Calculated properties

Q: What does r2SCAN meta-GGA give for the Te_C defect in 4H-silicon carbide (4H polytype, quasi-cubic (k) C site, neutral)?
A: The smallest eigenvalue of the on-site force-constant matrix of Te is 20.7 eV/Å², the middle eigenvalue of the on-site force-constant matrix of Te is 24.9 eV/Å² and the on-site spring constant k_max of tellurium in the direction of greatest stiffness is 25.6 eV/Å².

Q: What does r2SCAN meta-GGA give for the Te_C defect in cubic diamond (carbon) (charge -1, 1 unpaired electron, Te relaxed off the site)?
A: The smallest eigenvalue of the on-site force-constant matrix of Te is 34.2 eV/Å², the middle eigenvalue of the on-site force-constant matrix of Te is 46.0 eV/Å² and the on-site spring constant k_max of tellurium in the direction of greatest stiffness is 58.3 eV/Å².